Computed values

* BaAlSn (space group P63/mmc): DFT (r2SCAN) heat of formation -0.57 eV per atom
* TbPaMoO6 (space group P4_2nm, tetragonal): DFT (r2SCAN) heat of formation -3.19 eV per atom
* Ag2SnAsSe4 (space group P1): DFT (r2SCAN) heat of formation -0.20 eV per atom
* Rb3CePu2O9 (space group Cm, monoclinic): r2SCAN+U heat of formation -2.77 eV per atom